Simulation summary

crystal	system	method	remark	effective Hubbard correlation energy U of the defect [eV]
interstitial O in loosely packed, low-density amorphous InGaZnO4 (5.24 g/cm³)	at a site where it rests at charge 0 as a peroxide ion, with O bonded to In at 2.14 Å, In at 2.15 Å, and O bonded to Zn at 2.04 Å, In at 2.28 Å	HISS	a learned potential made the glass; not checked against measurements, and a related check on crystals missed; a single hole may be bound too weakly; one site in one model; includes a lasting rearrangement of the glass	-1.15